Simulation summary

- spinel ZnGa2O4 (Fd-3m), -0.5% uniaxial strain along [111]: PBEsol+U computed lowest direct band-gap energy E_dir 2.893 eV
- tetragonal Be2Hg2ZnS5 (I-4m2, no. 119), uniaxial strain ε = -1.2% along [110]: DFT (r2SCAN) atomic volume 19.5 A^3/atom
- tetragonal Fe6ZnGe (P4/mmm, no. 123): PET-OMat-S (machine-learned potential) wavenumber of the lowest-lying optical phonon at the Brillouin zone centre (negative if imaginary) 145.0 1/cm
- AuRh3 (P-6m2): hybrid DFT (HSE06) computed band gap 0.00 eV